We ran HSE06 (partly with r2SCAN force constants) + T-matrix and Boltzmann transport on a tin-on-gallium substitution in α-gallium(III) nitride (charge state +1, free-carrier scattering neglected, defect concentration 1 × 10²⁰ cm⁻³, directionally averaged) (remark: the same calculation in r2SCAN missed its lab check on dopants that give free carriers; the defect's scattering is probably a little low) and found that its phonon thermal conductivity at 300 K with defect-induced force-constant changes but no mass difference is 208 W/(m K). We ran optB88-vdW//rev-vdW-DF2 on Mo(cyclo[CCHCHCHCHCH]) adsorbed on Si-terminated tetragonal MoSi2(112) precovered with 9.7 Si per nm² (surface cell area 1.24 nm²) (remark: the same calculation in rev-vdW-DF2 missed its lab check on clean surfaces; the surface itself rearranges; the layer rearranges into a lower form than its reference) and found that its formation energy (reference species: Mo(s), CH4(g), H2(g)) is 5.49 eV. When an antiparallel bilayer of HfSe2 on ZrSe2 in AbC CbA stacking (stacking sequence read from the bottom up, capital letters denote anions, lattice-matched by strain) is calculated with rev-vdW-DF2 (remark: not checked against measurements), the electrostatic potential difference (vacuum above minus vacuum below) is 52.2 mV. When AlCl3 on free-standing monolayer MoS2 with 1/16 of the top-layer S atoms removed (non-dissociative adsorption, θ = 0.72 nm⁻²) is calculated with RPA@PBEsol//r2SCAN+rVV10 (remark: not checked against measurements; counts from the monomer, though the vapour can be largely dimers), the energy of adsorption, negative when adsorption is favorable is -0.69 eV. We ran PBEsol ΔSCF on r2SCAN+rVV10 geometries on a Hf atom (in C13H17HfO; bonded to O and 10 C, and to O of the surface) of the adsorbed product of the step O-H* + Hf(MeCp)2Me(OMe) → O-Hf(MeCp)2(OMe)* + CH4 on (-111)-oriented monoclinic HfO2 after surface hydroxylation (2.3 × 10¹⁴ terminal and 2.3 × 10¹⁴ bridging OH groups/cm²) (areal coverage of 0.76 per square nanometer) (remark: its lab check passed, but had no case like this; its calibration, in a metal, may not carry over; the product may have lower forms; less sure for a transition metal in a compound) and found that its Hf 4f7/2 core ionization energy (relative to the vacuum level of the surface with no adsorbate, calibrated using one experimental peak) is 21.12 eV. We ran RPBE on the Al atom adsorbed on the Al termination of CsCl-type RhAl(111) (non-reconstructed surface, lowest-γ termination) (remark: not checked against measurements; this ideal face wouldn't be stable in equilibrium) and found that its effective formation energy at 300 °C relative to the stoichiometric bulk crystal is 0.13 eV. We ran r²SCAN on Ni solute at the (11-22)[1-100] symmetrical tilt grain boundary in hcp Ru (one solute per 0.95 nm² of GB, occupying the most loosely packed Ru site) (remark: this method missed its lab check) and found that its solute segregation energy, referenced to a substitutional site in bulk Ru (negative values favour segregation) is -0.08 eV. We ran r2SCAN+rVV10 on the reaction B-N + H2 → B-H + H-N of one molecule with one B-N bond in non-crystalline SiBCN with 8 atom % H (represented by Si28B24N54C8H10) (at one 1.46 Å bond picked for a low transition state, with the attacked B bonded to 1 N and 2 C, and the leaving N to 1 B and 2 Si at angles of 98° and 130° to the bond, at the transition state) (remark: the glass is a bond-switching model; the attacked bond doesn't fully break) and found that its imaginary frequency ν‡ with the rest of the glass network frozen is 1285 cm^-1, its d(B–N) between the attacked and leaving atoms is 1.62 angstrom, its distance of the molecule's attacking hydrogen atom from the attacked boron atom is 1.32 angstrom, its interatomic distance between the reacting molecule's attacking H and the migrating H is 1.05 angstrom and its distance between the leaving N and the transferred H is 1.33 angstrom.